Relaxed structures from a DFT study of the etch step *TaOCl2 + *Cl → TaOCl3(g) (the Ta is an adatom, and takes Cl from the terrace) on Ta(110) with 0.8 Cl per nm² on its terrace

They can include metastable forms and reference structures, such as a clean host or a free molecule. Learned potentials proposed many of the starting structures, and made any amorphous part.

A slab (3 Cl, 1 O and 65 Ta atoms), relaxed in r2SCAN+rVV10 with the first 32 atoms held:
69
Lattice="11.4097 0 0 -3.8032 10.7572 0 0 0 25" pbc="T T F"
Ta 0.951 1.345 6
Ta 3.803 1.345 6
Ta 6.656 1.345 6
Ta 9.508 1.345 6
Ta 0 4.034 6
Ta 2.852 4.034 6
Ta 5.705 4.034 6
Ta 8.557 4.034 6
Ta -0.951 6.723 6
Ta 1.902 6.723 6
Ta 4.754 6.723 6
Ta 7.606 6.723 6
Ta -1.902 9.412 6
Ta 0.951 9.412 6
Ta 3.803 9.412 6
Ta 6.656 9.412 6
Ta 0 0 8.329
Ta 2.852 0 8.329
Ta 5.705 0 8.329
Ta 8.557 0 8.329
Ta -0.951 2.689 8.329
Ta 1.902 2.689 8.329
Ta 4.754 2.689 8.329
Ta 7.606 2.689 8.329
Ta -1.902 5.379 8.329
Ta 0.951 5.379 8.329
Ta 3.803 5.379 8.329
Ta 6.656 5.379 8.329
Ta -2.852 8.068 8.329
Ta 0 8.068 8.329
Ta 2.852 8.068 8.329
Ta 5.705 8.068 8.329
Ta 6.667 1.343 10.635
Ta 9.515 1.36 10.641
Ta -0.015 4.047 10.639
Ta 2.832 4.02 10.592
Ta 5.711 4.035 10.642
Ta 8.555 4.043 10.647
Ta -0.978 6.713 10.649
Ta 4.764 6.756 10.594
Ta -1.906 9.404 10.645
Ta 3.814 9.414 10.63
Ta 6.667 9.411 10.63
Ta 3.815 1.323 10.679
Ta 0.949 1.353 10.654
Ta 1.875 6.731 10.673
Ta 7.598 6.707 10.666
Ta 0.944 9.417 10.702
Ta 3.762 5.516 12.738
Ta 11.383 0.005 12.881
Ta 7.69 2.625 12.857
Ta -0.93 2.74 12.898
Ta 1.867 2.699 12.919
Ta 9.408 5.414 12.916
Ta 2.87 8.117 12.922
Ta 5.703 8.062 12.874
Ta 8.52 8.083 12.89
Ta -0.992 10.735 12.924
Ta 4.796 10.722 12.869
Ta 5.827 0.012 12.962
Ta 4.861 2.697 12.953
Ta 6.541 5.279 13.025
Ta -0.128 8.068 12.95
Ta 0.869 5.367 13.074
O 4.926 4.375 14.239
Cl 1.307 9.104 14.794
Cl 3.384 1.718 14.916
Ta 2.929 4.283 14.865
Cl 1.127 5.54 15.718

A slab (3 Cl, 1 O and 65 Ta atoms), relaxed in r2SCAN+rVV10 with the first 32 atoms held:
69
Lattice="11.4097 0 0 -3.8032 10.7572 0 0 0 25" pbc="T T F"
Ta 0.951 1.345 6
Ta 3.803 1.345 6
Ta 6.656 1.345 6
Ta 9.508 1.345 6
Ta 0 4.034 6
Ta 2.852 4.034 6
Ta 5.705 4.034 6
Ta 8.557 4.034 6
Ta -0.951 6.723 6
Ta 1.902 6.723 6
Ta 4.754 6.723 6
Ta 7.606 6.723 6
Ta -1.902 9.412 6
Ta 0.951 9.412 6
Ta 3.803 9.412 6
Ta 6.656 9.412 6
Ta 0 0 8.329
Ta 2.852 0 8.329
Ta 5.705 0 8.329
Ta 8.557 0 8.329
Ta -0.951 2.689 8.329
Ta 1.902 2.689 8.329
Ta 4.754 2.689 8.329
Ta 7.606 2.689 8.329
Ta -1.902 5.379 8.329
Ta 0.951 5.379 8.329
Ta 3.803 5.379 8.329
Ta 6.656 5.379 8.329
Ta -2.852 8.068 8.329
Ta 0 8.068 8.329
Ta 2.852 8.068 8.329
Ta 5.705 8.068 8.329
Ta 0.947 1.349 10.625
Ta 3.795 1.349 10.627
Ta 6.642 1.332 10.627
Ta -0.936 6.736 10.613
Ta 1.875 6.729 10.627
Ta 4.749 6.723 10.63
Ta -1.895 9.417 10.623
Ta 0.938 9.421 10.645
Ta 6.691 9.42 10.609
Ta 9.504 1.327 10.675
Ta -0.007 4.027 10.659
Ta 2.841 4.039 10.659
Ta 5.723 4.038 10.707
Ta 8.556 4.02 10.694
Ta 7.632 6.707 10.656
Ta 3.816 9.416 10.65
Ta 5.894 8.07 12.816
Ta 0.034 0.002 12.884
Ta 2.833 0.03 12.878
Ta 5.629 0.072 12.866
Ta 7.595 2.516 12.918
Ta -0.927 2.649 12.908
Ta 1.846 2.672 12.893
Ta 4.731 2.672 12.935
Ta -1.809 5.427 12.922
Ta 0.916 5.418 12.898
Ta 3.696 5.422 12.907
Ta -2.762 8.049 12.898
Ta -0.053 8.119 12.897
Ta 2.814 8.117 12.905
Ta 6.699 5.417 13.048
Ta 4.762 10.633 13.009
O 4.344 8.776 14.247
Cl 8.517 4.035 14.721
Cl 5.106 4.41 14.845
Ta 4.643 6.982 14.954
Cl 4.525 6.757 17.26

A slab (3 Cl, 1 O and 65 Ta atoms), relaxed in r2SCAN+rVV10 with the first 32 atoms held:
69
Lattice="11.4097 0 0 -3.8032 10.7572 0 0 0 25" pbc="T T F"
Ta 0.951 1.345 6
Ta 3.803 1.345 6
Ta 6.656 1.345 6
Ta 9.508 1.345 6
Ta 0 4.034 6
Ta 2.852 4.034 6
Ta 5.705 4.034 6
Ta 8.557 4.034 6
Ta -0.951 6.723 6
Ta 1.902 6.723 6
Ta 4.754 6.723 6
Ta 7.606 6.723 6
Ta -1.902 9.412 6
Ta 0.951 9.412 6
Ta 3.803 9.412 6
Ta 6.656 9.412 6
Ta 0 0 8.329
Ta 2.852 0 8.329
Ta 5.705 0 8.329
Ta 8.557 0 8.329
Ta -0.951 2.689 8.329
Ta 1.902 2.689 8.329
Ta 4.754 2.689 8.329
Ta 7.606 2.689 8.329
Ta -1.902 5.379 8.329
Ta 0.951 5.379 8.329
Ta 3.803 5.379 8.329
Ta 6.656 5.379 8.329
Ta -2.852 8.068 8.329
Ta 0 8.068 8.329
Ta 2.852 8.068 8.329
Ta 5.705 8.068 8.329
Ta 0.955 1.338 10.628
Ta 3.815 1.336 10.641
Ta 6.676 1.317 10.646
Ta 9.513 1.338 10.635
Ta 5.705 4.037 10.635
Ta 8.556 4.038 10.639
Ta 4.74 6.751 10.633
Ta 7.6 6.764 10.611
Ta -1.912 9.412 10.631
Ta 0.95 9.412 10.639
Ta 3.796 9.417 10.64
Ta 6.644 9.428 10.633
Ta 0.005 4.036 10.654
Ta 2.855 4.044 10.696
Ta -0.961 6.713 10.707
Ta 1.887 6.722 10.666
Ta 6.585 5.579 12.812
Ta 0.01 0 12.887
Ta -0.875 2.645 12.868
Ta 1.885 2.639 12.933
Ta 4.791 2.587 12.91
Ta 7.68 2.688 12.923
Ta 0.916 5.383 12.866
Ta 2.785 8.097 12.904
Ta 8.468 8.138 12.925
Ta 5.632 8.157 12.916
Ta -0.952 10.737 12.857
Ta 1.959 10.708 12.907
Ta 4.799 10.75 12.898
Ta 9.426 5.255 13.009
Ta 3.852 5.454 12.98
Ta -0.001 8.093 12.965
O 7.705 4.384 14.267
Cl 3.307 3.751 14.807
Cl -1.495 7.057 14.781
Ta 5.942 3.935 14.95
Cl 5.707 3.448 17.203

A molecule (3 Cl, 1 O and 1 Ta atoms), relaxed in r2SCAN+rVV10:
5
pbc="F F F"
Ta 0.035 -0.051 -0.026
O 0.908 -1.339 -0.715
Cl -0.529 -0.666 2.084
Cl -1.805 0.287 -1.311
Cl 1.392 1.768 -0.032

A slab (3 Cl, 1 O and 65 Ta atoms), relaxed in r2SCAN+rVV10 with the first 32 atoms held:
69
Lattice="11.4097 0 0 -3.8032 10.7572 0 0 0 25" pbc="T T F"
Ta 0.951 1.345 6
Ta 3.803 1.345 6
Ta 6.656 1.345 6
Ta 9.508 1.345 6
Ta 0 4.034 6
Ta 2.852 4.034 6
Ta 5.705 4.034 6
Ta 8.557 4.034 6
Ta -0.951 6.723 6
Ta 1.902 6.723 6
Ta 4.754 6.723 6
Ta 7.606 6.723 6
Ta -1.902 9.412 6
Ta 0.951 9.412 6
Ta 3.803 9.412 6
Ta 6.656 9.412 6
Ta 0 0 8.329
Ta 2.852 0 8.329
Ta 5.705 0 8.329
Ta 8.557 0 8.329
Ta -0.951 2.689 8.329
Ta 1.902 2.689 8.329
Ta 4.754 2.689 8.329
Ta 7.606 2.689 8.329
Ta -1.902 5.379 8.329
Ta 0.951 5.379 8.329
Ta 3.803 5.379 8.329
Ta 6.656 5.379 8.329
Ta -2.852 8.068 8.329
Ta 0 8.068 8.329
Ta 2.852 8.068 8.329
Ta 5.705 8.068 8.329
Ta 3.816 1.34 10.649
Ta 0.951 1.352 10.648
Ta -0.01 4.022 10.642
Ta 2.836 3.99 10.624
Ta 5.728 4.017 10.629
Ta -0.953 6.714 10.648
Ta 7.616 6.713 10.649
Ta 4.79 6.753 10.623
Ta -1.901 9.412 10.631
Ta 0.958 9.417 10.648
Ta 3.812 9.426 10.642
Ta 6.649 9.41 10.647
Ta 6.676 1.335 10.658
Ta 9.514 1.34 10.663
Ta 8.574 4.018 10.657
Ta 1.891 6.731 10.67
Ta 3.787 5.392 12.755
Ta -0.896 2.656 12.913
Ta -1.841 5.332 12.874
Ta 0.889 5.358 12.94
Ta -2.833 8.049 12.861
Ta -0.054 8.106 12.863
Ta 2.851 8.134 12.941
Ta -3.789 10.747 12.884
Ta -0.927 10.745 12.86
Ta 1.965 10.716 12.874
Ta 4.804 10.718 12.916
Ta 1.887 2.679 12.977
Ta 4.787 2.678 12.966
Ta 7.65 2.659 12.975
Ta 6.678 5.353 12.964
Ta 5.709 8.087 12.974
O 6.323 3.599 14.327
Cl 2.461 6.327 14.848
Ta 4.794 4.681 14.966
Cl 3.395 2.655 15.254
Cl 6.244 6.671 15.251

A slab (3 Cl, 1 O and 65 Ta atoms), relaxed in r2SCAN+rVV10 with the first 32 atoms held:
69
Lattice="11.4097 0 0 -3.8032 10.7572 0 0 0 25" pbc="T T F"
Ta 0.951 1.345 6
Ta 3.803 1.345 6
Ta 6.656 1.345 6
Ta 9.508 1.345 6
Ta 0 4.034 6
Ta 2.852 4.034 6
Ta 5.705 4.034 6
Ta 8.557 4.034 6
Ta -0.951 6.723 6
Ta 1.902 6.723 6
Ta 4.754 6.723 6
Ta 7.606 6.723 6
Ta -1.902 9.412 6
Ta 0.951 9.412 6
Ta 3.803 9.412 6
Ta 6.656 9.412 6
Ta 0 0 8.329
Ta 2.852 0 8.329
Ta 5.705 0 8.329
Ta 8.557 0 8.329
Ta -0.951 2.689 8.329
Ta 1.902 2.689 8.329
Ta 4.754 2.689 8.329
Ta 7.606 2.689 8.329
Ta -1.902 5.379 8.329
Ta 0.951 5.379 8.329
Ta 3.803 5.379 8.329
Ta 6.656 5.379 8.329
Ta -2.852 8.068 8.329
Ta 0 8.068 8.329
Ta 2.852 8.068 8.329
Ta 5.705 8.068 8.329
Ta -0.026 4.044 10.638
Ta 2.851 4.027 10.624
Ta 8.563 4.035 10.649
Ta -0.963 6.734 10.641
Ta 4.774 6.726 10.611
Ta 7.615 6.729 10.634
Ta -1.915 9.414 10.628
Ta 6.653 9.422 10.615
Ta 3.815 1.345 10.69
Ta 6.657 1.335 10.666
Ta 9.503 1.343 10.651
Ta 0.945 1.354 10.654
Ta 5.737 4.022 10.66
Ta 1.907 6.737 10.653
Ta 0.94 9.418 10.658
Ta 3.79 9.392 10.667
Ta 3.922 5.396 12.804
Ta 11.357 0.009 12.874
Ta 7.679 2.635 12.894
Ta 1.817 2.72 12.927
Ta 10.435 2.748 12.9
Ta 0.912 5.433 12.905
Ta 6.741 5.375 12.929
Ta 9.462 5.435 12.903
Ta -0.089 8.144 12.868
Ta 5.711 8.08 12.851
Ta 8.529 8.093 12.885
Ta -0.992 10.729 12.927
Ta 1.954 10.686 12.902
Ta 4.744 10.716 12.892
Ta 4.837 2.678 13.005
Ta 2.831 7.958 13.008
O 2.442 6.091 14.268
Cl 3.345 1.647 14.852
Ta 2.611 4.256 15.001
Cl 5.157 4.452 14.978
Cl 1.512 3.84 16.984

A slab (3 Cl, 1 O and 65 Ta atoms), relaxed in r2SCAN+rVV10 with the first 32 atoms held:
69
Lattice="11.4097 0 0 -3.8032 10.7572 0 0 0 25" pbc="T T F"
Ta 0.951 1.345 6
Ta 3.803 1.345 6
Ta 6.656 1.345 6
Ta 9.508 1.345 6
Ta 0 4.034 6
Ta 2.852 4.034 6
Ta 5.705 4.034 6
Ta 8.557 4.034 6
Ta -0.951 6.723 6
Ta 1.902 6.723 6
Ta 4.754 6.723 6
Ta 7.606 6.723 6
Ta -1.902 9.412 6
Ta 0.951 9.412 6
Ta 3.803 9.412 6
Ta 6.656 9.412 6
Ta 0 0 8.329
Ta 2.852 0 8.329
Ta 5.705 0 8.329
Ta 8.557 0 8.329
Ta -0.951 2.689 8.329
Ta 1.902 2.689 8.329
Ta 4.754 2.689 8.329
Ta 7.606 2.689 8.329
Ta -1.902 5.379 8.329
Ta 0.951 5.379 8.329
Ta 3.803 5.379 8.329
Ta 6.656 5.379 8.329
Ta -2.852 8.068 8.329
Ta 0 8.068 8.329
Ta 2.852 8.068 8.329
Ta 5.705 8.068 8.329
Ta 6.662 1.331 10.642
Ta 9.518 1.35 10.64
Ta 2.839 4.028 10.633
Ta 5.713 4.043 10.642
Ta 8.551 4.05 10.647
Ta 1.876 6.731 10.649
Ta 4.754 6.758 10.594
Ta -1.912 9.405 10.637
Ta 0.938 9.411 10.647
Ta 3.803 9.416 10.641
Ta 6.66 9.413 10.621
Ta 0.948 1.348 10.661
Ta 3.815 1.328 10.67
Ta -0.014 4.044 10.703
Ta -0.98 6.734 10.652
Ta 7.584 6.719 10.669
Ta 7.675 2.643 12.812
Ta 3.76 5.552 12.783
Ta 1.877 2.653 12.935
Ta 4.868 2.703 12.93
Ta 9.365 5.453 12.931
Ta -0.077 8.103 12.879
Ta 2.788 8.107 12.91
Ta 5.664 8.106 12.87
Ta 8.511 8.077 12.896
Ta -0.929 10.702 12.907
Ta 1.984 10.696 12.894
Ta 4.805 10.744 12.886
Ta 7.58 10.742 12.895
Ta 10.458 2.665 12.985
Ta 6.541 5.338 13.011
Ta 0.999 5.393 13.009
O 4.924 4.373 14.246
Cl -0.724 4.431 14.798
Cl 3.419 1.617 14.88
Ta 3.052 4.147 14.952
Cl 2.004 4.67 16.929
